Compound	Space group	Case	Method	Density of states within about 0.2 eV of the Fermi energy [states/eV per atom]
IrRh3Cu3	P63/m	(0001) surface, 6.5 Å film	vdW-DF3-opt2	1.237